DFT results

| crystal | system | method | remark | Ru-F separation at the saddle point (bond formed in the reaction) [Å] | Ru–F separation at the saddle point (shortest of 3 bonds broken in the reaction) [Å] | Ru–F separation at the saddle point (longest of 3 bonds broken in the reaction) [Å] | ω_imag at the TS, lower bound on its absolute value [1/cm] |
|---|---|---|---|---|---|---|---|
| Ru(0001) + 1.0 F nm⁻² (terrace) | etch step *RuO + *F → RuOF(g) (the Ru is an adatom, and takes F from the terrace), 1.01 nm² cell | r2SCAN+rVV10 | the saddle may be that of another motion | 3.47 | 2.86 | 5.18 | 98 |